Calculations on the zirconium tin oxide ZrSnO4 [Pca21, #29] with HSE06 yield a calculated minimum direct energy gap of 4.66 eV and a calculated SOC-corrected band gap of 4.60 eV.